First-principles data

[r²SCAN+rVV10] Mo(C6H6)2 adsorbed on Ru(0001), with a quarter layer of O in hcp hollows (2×2), coverage 0.99 per nm², intact (remark: partly dissociated, with a bond stretched by over 18%; at best metastable, as a reacted form is lower in r2SCAN+rVV10; a bond of the surface opens): largest change in C-C bond length on adsorption = -0.046 Å
[r²SCAN ΔSCF] amorphous multicomponent oxide with In, Ga and Zn cations in a mole ratio of 2:3:1, O atom (neighbours Ga at 1.86 Å (which has 4 O), In at 2.12 Å (6 O), In at 2.30 Å (6 O), Zn at 2.39 Å (5 O)), pristine structure from quench run 4 (remark: not checked against measurements; a learned potential made the glass): core-level O 1s binding-energy shift (relative to its element's mean in the defect-free film) = -0.62 eV
[optB88-vdW//rev-vdW-DF2] CH3* on Al-terminated Al3Ta(110) precovered by C2H5* at 2.9 nm⁻², slab cell with a surface area of 1.4 nm² (remark: the same calculation in rev-vdW-DF2 missed its lab check on clean surfaces): adsorption energy (negative if bound) = -1.98 eV, change in adsorption energy from the clean surface (positive if weaker) = 0.16 eV
[r2SCAN meta-GGA] vacancy-mediated diffusion of substitutional Mn paired with a vacancy on the Ru sublattice along the Σ3 (112)[1-10] symmetric tilt boundary of CsCl-type RuAl (remark: not checked against measurements; a path might leave an antisite behind): migration barrier (along [11-1]) = 3.12 eV, migration barrier in the easiest direction minus the bulk's = 0.09 eV, migration barrier in the easiest direction minus the bulk's, plus the segregation energy = -0.32 eV